Computed values

- PbGe5C2 (P3m1): rev-vdW-DF2 density 6.863 g/cm³, mean distance to the nearest neighbour 2.254 Å, lattice constant a 3.310 Å, lattice constant c 15.16 Å, mean distance from the Pb site to its first shell of neighbours 2.989 Å